First-principles data

formula & space group & method & remark & calculated energy gap between occupied and unoccupied states [eV] \\
\hline
NbNi$_{3}$Se$_{4}$ & P$\bar{4}$3m & TM & doubtful: the moment doesn't fit the electron count, so bands are partly filled on this k-mesh & 0.000 \\